{"compound": "MgMnNi4Au2N2", "space_group": "I4/mmm", "method": "HSE12s", "remark": "not the ground state; doubtful", "modulus of rigidity (Hill average) [GPa]": 61.78, "Young's modulus (Voigt–Reuss–Hill average) [GPa]": 160.6, "highest Γ-point phonon frequency of the simulation cell [cm^-1]": 665.3, "Poisson's ratio (Voigt–Reuss–Hill average)": 0.299, "isotropic aggregate VP [km s⁻¹]": 4.670, "S-wave velocity of the polycrystalline material [km s⁻¹]": 2.499}
{"compound": "ordered BaSe0.75Te0.25", "space_group": "Pmmm", "method": "MACE-MPA-0 (machine-learned potential)", "modulus of rigidity (Hill average) [GPa]": 21.69, "Young's modulus (Voigt–Reuss–Hill average) [GPa]": 54.19, "Poisson's ratio (Voigt–Reuss–Hill average)": 0.249, "isotropic aggregate VP [km s⁻¹]": 3.649, "S-wave velocity of the polycrystalline material [km s⁻¹]": 2.108, "Debye temperature ΘD from the average sound velocity [K]": 205.7}
{"compound": "Hf2RhZn", "space_group": "Fm-3m", "method": "PET-OMAD-S (machine-learned potential)", "modulus of rigidity (Hill average) [GPa]": 27.19, "Young's modulus (Voigt–Reuss–Hill average) [GPa]": 76.85, "second-order elastic constant C11 [GPa]": 169.5, "second-order elastic constant C12 [GPa]": 136.9, "second-order elastic constant C44 [GPa]": 38.32, "Poisson's ratio (Voigt–Reuss–Hill average)": 0.413}
{"compound": "Zr2BTe", "space_group": "P63/mmc", "method": "PET-MAD-S 1.6 (machine-learned potential)", "modulus of rigidity (Hill average) [GPa]": 84.76, "Young's modulus (Voigt–Reuss–Hill average) [GPa]": 203.7, "second-order elastic constant C11 [GPa]": 206.0, "second-order elastic constant C12 [GPa]": 50.87, "second-order elastic constant C13 [GPa]": 71.78, "second-order elastic constant C33 [GPa]": 228.7}
{"compound": "InAlPBi", "space_group": "P2221", "method": "LDA", "modulus of rigidity (Hill average) [GPa]": 25.87, "Young's modulus (Voigt–Reuss–Hill average) [GPa]": 67.42, "Poisson's ratio (Voigt–Reuss–Hill average)": 0.303, "isotropic aggregate VP [km s⁻¹]": 3.974, "S-wave velocity of the polycrystalline material [km s⁻¹]": 2.112, "Debye temperature ΘD from the average sound velocity [K]": 233.3}
{"compound": "Ti2VAlN2", "space_group": "Imm2", "method": "PBEsol", "modulus of rigidity (Hill average) [GPa]": 87.51, "Young's modulus (Voigt–Reuss–Hill average) [GPa]": 227.7, "orientationally averaged unscreened plasma frequency [eV]": 3.037, "(ρλ)_avg over directions [10⁻¹⁶ Ω m²]": 14.56, "Poisson's ratio (Voigt–Reuss–Hill average)": 0.301, "isotropic aggregate VP [km s⁻¹]": 7.978}
{"compound": "Lu2C3N6", "space_group": "C2/m", "method": "PET-MAD-S 1.6 (machine-learned potential)", "modulus of rigidity (Hill average) [GPa]": 47.14, "Young's modulus (Voigt–Reuss–Hill average) [GPa]": 123.3, "Poisson's ratio (Voigt–Reuss–Hill average)": 0.307, "isotropic aggregate VP [km s⁻¹]": 5.386, "S-wave velocity of the polycrystalline material [km s⁻¹]": 2.840, "Debye temperature ΘD from the average sound velocity [K]": 411.3}
{"compound": "ordered TaAl1.5In0.5", "space_group": "Fmmm", "method": "PET-MAD-S 1.6 (machine-learned potential)", "modulus of rigidity (Hill average) [GPa]": 41.61, "Young's modulus (Voigt–Reuss–Hill average) [GPa]": 107.9, "Poisson's ratio (Voigt–Reuss–Hill average)": 0.297, "isotropic aggregate VP [km s⁻¹]": 4.497, "S-wave velocity of the polycrystalline material [km s⁻¹]": 2.417, "Debye temperature ΘD from the average sound velocity [K]": 288.2}
{"compound": "Sr2CuIrIn4", "space_group": "Amm2", "method": "PET-OMat-S (machine-learned potential)", "modulus of rigidity (Hill average) [GPa]": 22.60, "Young's modulus (Voigt–Reuss–Hill average) [GPa]": 58.82, "Poisson's ratio (Voigt–Reuss–Hill average)": 0.301, "isotropic aggregate VP [km s⁻¹]": 3.260, "S-wave velocity of the polycrystalline material [km s⁻¹]": 1.739, "Debye temperature ΘD from the average sound velocity [K]": 198.6}
{"compound": "Hf4PdZn", "space_group": "Cmmm", "method": "MACE-MPA-0 (machine-learned potential)", "modulus of rigidity (Hill average) [GPa]": 51.83, "Young's modulus (Voigt–Reuss–Hill average) [GPa]": 136.7, "Poisson's ratio (Voigt–Reuss–Hill average)": 0.318, "isotropic aggregate VP [km s⁻¹]": 3.948, "S-wave velocity of the polycrystalline material [km s⁻¹]": 2.038, "Debye temperature ΘD from the average sound velocity [K]": 251.8}
{"compound": "Pb6S2Se3Te", "space_group": "C2/m", "method": "PBEsol", "modulus of rigidity (Hill average) [GPa]": 29.42, "Young's modulus (Voigt–Reuss–Hill average) [GPa]": 74.45, "Poisson's ratio (Voigt–Reuss–Hill average)": 0.266, "isotropic aggregate VP [km s⁻¹]": 3.360, "S-wave velocity of the polycrystalline material [km s⁻¹]": 1.898, "Debye temperature ΘD from the average sound velocity [K]": 206.2}
{"compound": "MgIn2P2", "space_group": "R-3m", "method": "PET-OMat-S (machine-learned potential)", "modulus of rigidity (Hill average) [GPa]": 26.17, "Young's modulus (Voigt–Reuss–Hill average) [GPa]": 67.67, "second-order elastic constant C11 [GPa]": 97.43, "second-order elastic constant C12 [GPa]": 34.20, "second-order elastic constant C13 [GPa]": 30.62, "second-order elastic constant C33 [GPa]": 104.0}